First-principles data

GGA-PBEsol predicts that HfZr2PdNi3Sb4 [Pm] ((001) in-plane biaxial strain of +0.8%) has a mean density of states in a window of roughly ±0.4 eV centred on EF of 0.495 states/eV per atom, a strain energy of 1.204 meV/atom and a direction-averaged in-plane stress σip (positive for tension) of 1.299 GPa.

HSE predicts that TaW4MoAs6 [P3m1] ([0001] axis strained uniaxially by +1.6%) has a mean density of states in a window of roughly ±0.4 eV centred on EF of 0.833 states/eV per atom.

HSE03 gives Au8InSn2 [C2/m] a mean density of states in a window of roughly ±0.4 eV centred on EF of 0.288 states/eV per atom.

DFT-LDA predicts that TiHf2VO8 [C222] ((100) in-plane biaxial strain of +2%) has a mean density of states in a window of roughly ±0.4 eV centred on EF of 0.298 states/eV per atom, a spin polarisation in the vicinity of the Fermi level of 83.41 % and a largest on-site spin moment of 0.886 μ_B.